Calculated properties

| Formula | Space group | Case | Method | Mean of the two principal surface stresses (tension positive) [N/m] |
|---|---|---|---|---|
| RbLiBr2 | Cmcm | (130) surface, ending in Li over Rb | r2SCAN+rVV10 | 0.0 |
| B19 MoIr | Pmma | (100) surface, ending in MoIr over MoIr | r2SCAN | 2.6 |
| CaY2O4 | Pnma | (001) surface, ending in O over O and Ca | r2SCAN | 0.2 |
| Ca5Pd2In | I4/mcm | (101) surface, ending in half a plane of Ca over Ca and Pd | r2SCAN | 0.4 |
| V2Ta2C3 | C2/m, #12 | (31-1) surface plane, top layer V, then Ta2C3 | r2SCAN | 3.6 |
| Ag2SiTe3 | P21/c, #14 | (100) surface plane, top layer AgTe, then Ag | r2SCAN+rVV10 | -0.1 |
| D023 hafnium trialuminide | I4/mmm, #139 | (101) surface plane, top layer a half layer of Al, then Al, Al and Hf | r2SCAN | 2.0 |
| InCa2LiGe2 | Pnma, #62 | (001) surface plane, top layer LiCaGe, then In | r2SCAN | 0.0 |
| CuGdAs2 | P4/nmm, #129 | (102) surface plane, top layer CuAs, then Gd | r2SCAN | -0.1 |
| FeTi2O5 (ferrous dititanate) | Cmcm, #63 | (100) surface plane, top layer FeTi2O5, then FeTi2O5 | r2SCAN+U | 2.0 |
| half-Heusler BiPdYb | - | (110) surface plane, top layer BiPdYb, then BiPdYb | r2SCAN+rVV10 | 0.8 |
| CaSn4Te5 | I4/mmm | (110) surface, ending in CaSn4Te5 over CaSn4Te5 | r2SCAN+rVV10 | 0.0 |
| fcc Ca | Fm-3m | (110) surface, ending in Ca over Ca | r2SCAN | 0.3 |
| Ni4Y3B4C3 | I4/mmm, #139 | (101) surface plane, top layer a half layer of Y, then Ni, B, C and Y | r2SCAN | 0.7 |
| ZnNi2O3(O2) | C2/m | (100) surface, ending in Zn over O | r2SCAN | -0.6 |
| rock-salt caesium hydride | Fm-3m, #225 | (111) surface plane, top layer a half layer of Cs, then H | r2SCAN+rVV10 | -0.1 |
| PdNiTi4 | P4/mmm, #123 | (101) surface plane, top layer 2 Ti, then NiPd | r2SCAN | 2.7 |
| Ge2MoO6 | C2/c | (110) surface, ending in Ge over 3 O | r2SCAN+U | 0.7 |
| FeScB4 | Pbam, #55 | (211) surface plane, top layer FeScB4, then FeScB4 | r2SCAN | 2.4 |
| Ni6Nb7 | R-3m, #166 | (01-12) surface plane, top layer NbNi2, then Nb | r2SCAN | 2.0 |
| Al9Mg2La | R-3m, #166 | (10-11) surface plane, top layer a half layer of La, then Al | r2SCAN | 0.8 |
| Sc2TeSe2 | Immm, #71 | (001) surface plane, top layer a half layer of Te, then Sc | r2SCAN+rVV10 | -0.3 |
| CaN2 | I4/mmm | (110) surface, ending in CaN2 over CaN2 | r2SCAN | 1.1 |
| C4H14Br4N2Pb | P-1, #2 | (112) surface plane, top layer 2 Br, then H7Br | r2SCAN+rVV10 | 0.0 |
| AlGa2Co3 | P4/mmm, #123 | (110) surface plane, top layer AlGa2Co3, then AlGa2Co3 | r2SCAN | 2.9 |
| ScAsS3 | Pnma, #62 | (001) surface plane, top layer S, then As | r2SCAN+rVV10 | 0.3 |
| In2AuPt | P-3m1, #164 | (10-10) surface plane, top layer In, then PtAu | r2SCAN | -0.5 |
| RuV2 | I4/mmm, #139 | (001) surface plane, top layer a half layer of Ru, then V | r2SCAN | 3.7 |
| rock-salt holmium polonide | - | (100) surface plane, top layer HoPo, then HoPo | r2SCAN+rVV10 | 4.2 |
| SnRhS | P21/c, #14 | (010) surface plane, top layer SnS, then Rh | r2SCAN | -0.1 |
| Ta2ZrC3 | Immm, #71 | (010) surface plane, top layer Ta2ZrC3, then Ta2ZrC3 | r2SCAN | 3.5 |
| VAs | Cmcm | (110) surface, ending in As over 2 V | r2SCAN | 0.5 |